First-principles data

Task: estimate the HSE06-D3(BJ)//r²SCAN+rVV10 result for the reaction O-H* + Hf(NMe2)4 → O-Hf(NMe2)3* + HNMe2 (Hf(NMe2)4 = tetrakis(dimethylamido)hafnium) at a full inhibitor layer of 1,2-ethanedithiol (bound by ethanedithiol + OH* → C2H5S2* + H2O; 3.3 per nm²) on amorphous HfO2 film surface with an areal OH density of 6.7/nm² (1.19 nm² cell) (remark: not checked against measurements; a surface atom is drawn up, over an unknown barrier; one patch of a glass that a learned potential made).
Answer: ΔE, separated reactants → adsorbed products -0.94 eV and reaction energy including product desorption, relative to the separated reactants -0.17 eV

Task: estimate the HSE06-D3(BJ)//r²SCAN+rVV10 result for the reaction O-[C3H9Si]* + Si(OH)(OtBu)3 → O-Si(OtBu)3* + [C3H9Si]OH (Si(OH)(OtBu)3 = tris(tert-butoxy)(hydroxy)silane) at a full inhibitor layer of (dimethylamino)trimethylsilane (bound by SiMe3(NMe2) + H* → SiC3H9* + C2H7N; 0.7 per nm²) on SiOCH model surface of methylated a-SiO2 (2.8 Si-CH3/nm², 1.4 OH/nm²) (1.45 nm² cell) (remark: not checked against measurements; one patch of a glass that a learned potential made; the slab may have a lower form).
Answer: ΔE, separated reactants → adsorbed products -0.93 eV and reaction energy including product desorption, relative to the separated reactants -0.31 eV

Task: estimate the rev-vdW-DF2//r²SCAN+rVV10 result for the reaction [C4H9S]* + AlHMe2 → Me* + [C4H9S]AlHMe (AlHMe2 = hydridodimethylaluminium) at a full inhibitor layer of butanethiol (bound by BuSH → C4H9S* + ½ H2; 5.6 per nm²) on clean TiN(100) (1.78 nm² cell) (remark: not checked against measurements; in the adsorbed product the ligand only bridges to the surface; other bonds change too; the reference layer relaxed to a lower form).
Answer: ΔE, separated reactants → adsorbed products 0.35 eV

Q: What does r²SCAN+rVV10 give for the reaction CCTBA → C12H9Co2O6* + H* (by C-H scission; CCTBA = dicobalt hexacarbonyl tert-butylacetylene) at a full inhibitor layer of (dimethylamino)trimethylsilane (bound by SiMe3(NMe2) → SiC5H14N* + ½ H2; 1.9 per nm²), less one molecule per cell, on bare Ru(0001) (1.57 nm² cell) (remark: not checked against measurements)?
A: The ΔE, separated reactants → adsorbed products is -8.13 eV.